## trigonal SrOs2O6 (P-31m, no. 162)
hybrid DFT (HSE06) results
mean atomic volume: 14.0 A^3/atom

## CdZn3S2Se2 (Pm)
hybrid DFT (HSE06) results
calculated electronic band gap: 2.41 eV